Computed values

crystal & case & method & remark & ΔΔE_TS (covered − clean, each vs. gas phase) [eV] \\
\hline
Ir(CH2CHCH2)(CO)3* dissociation to Ir(CH2CHCH)(CO)3* + H* on CO/Ir(211) with 7.7 CO species/nm² & periodic surface cell of 1.82 square nanometres & RPBE//rev-vdW-DF2 & only an estimate, as no saddle converged; it binds differently on the clean surface & 2.62 \\
Si2H6* → SiH3SiH2* + H* step on NiSi(111) with Ni/Si termination and a dmap precoverage of 1.9 nm⁻² & 1.54 nm² cell, dmap: 1-dimethylamino-2-propoxide & r2SCAN+rVV10//rev-vdW-DF2 & the same calculation in rev-vdW-DF2 missed its lab check on clean surfaces' barriers; the layer has a lower arrangement that the search missed; the surface itself rearranges; the clean surface's cell may differ in width; the clean surface's value is doubtful & 0.14 \\
reaction Ti(CH3)2Cp2* → Ti(CH2)(CH3)Cp2* + H* on Si-terminated C54-TiSi2(111) precovered with 17.6 Ti per nm² & periodic surface cell of 1.82 square nanometres & r2SCAN+rVV10//rev-vdW-DF2 & the same calculation in rev-vdW-DF2 missed its lab check on clean surfaces' barriers; the program warned about an electronic state; it binds differently on the clean surface & -2.54 \\
the reaction Ta(CH3)3Cl2* → Ta(CH2)(CH3)2Cl2* + H* on Si-terminated TaSi2(10-12) precovered with 6.5 CH3 per nm² & 1.53 nm² cell & RPBE//rev-vdW-DF2 & the surface itself rearranges; the layer rearranges into a higher form than its reference, and a lower one may exist; a lower path, on which other bonds change too, may exist; it binds differently on the clean surface & 2.87 \\